First-principles data

According to AM05, trigonal TiW₅N₆ (space group P3m1) has a DOS within ~0.4 eV of EF of 0.581 states/eV per atom.

According to DFT-HSE06, hexagonal dimanganese nitride (space group P6₃/mmc) (biaxially strained by +3.6% in the (0001) plane, cell otherwise fixed) has a lowest zone-centre optic mode frequency (negative when imaginary) of 152.2 cm⁻¹.

At the DFT (LDA) level, trigonal In₄Sb₃As (space group P3m1) shows a DOS within ~0.2 eV of EF of 0.041 states/eV per atom.

At the optB88-vdW level, trigonal SnNbS₂Se₂ (space group P-3m1) (ε_biax = +1.2% in the (0001) plane) shows a DOS within ~0.2 eV of EF of 0.406 states/eV per atom.

According to DFT-HSE06, tetragonal Al₃AsSb₂ (space group I-4m2) (-3% strain applied along the [001] axis) has a theoretical direct gap Eg,dir of 1.507 eV.

According to SCAN+rVV10, monoclinic Mg₃BeTe₄ (space group Cm) (-1.5% strain applied along the [010] axis) has an E(ε) − E(0) of 1.049 meV/atom and a stress along the uniaxial loading direction (positive for tension) of -0.737 GPa.

According to optB88-vdW, monoclinic V₃Si₂Ge₄ (space group C2) has a DOS within ~0.4 eV of EF of 0.505 states/eV per atom.

At the DFT-PBEsol level, CaS3 (space group Aea2) (remark: doubtful) shows an ε∞ (isotropic average) of 6.899 and a polarization-averaged long-wavelength refractive index of 2.627.

At the PET-MAD-S 1.6 (machine-learned potential) level, tetragonal Ru₂Ag (space group I4/mcm) shows a volume per atom of 15.9 Å³/atom.

According to DFT-r2SCAN, HfV5Sn2 (space group P-4m2) has a volume per atom of 16.1 Å³/atom.

According to DFT-PBEsol, triclinic Ga₂AsPS₆Se₂ (space group P1) has a B0 of 22 GPa.

According to rVV10, delta-Sb₂Te (biaxially strained by +1.5% in the (10-10) plane, cell otherwise fixed) has a DOS within ~0.2 eV of EF of 0.061 states/eV per atom, an E(ε) − E(0) of 3.690 meV/atom and an average in-plane normal stress (+ tensile, − compressive) of 1.119 GPa.